{"compound": "hexagonal CrNi2", "space_group": "No. 194", "system": "at the lattice parameters of CrRh2", "method": "PBEsol+SOC", "net magnetic moment μ [Bohr magnetons per atom]": 0.25}
{"compound": "orthorhombic NbAsS", "space_group": "No. 71", "method": "TM", "density of states within about 0.2 eV of the Fermi energy [states/eV per atom]": 0.779}